Pt₄Ca₃Si₂ (C2/m, No. 12), neutral vacant Pt site (3-fold site), pure-element reservoirs, 27-atom supercell / r2SCAN+SOC (remark: doubtful: it includes the strain energy of another functional's geometry) / E_form: 2.14 eV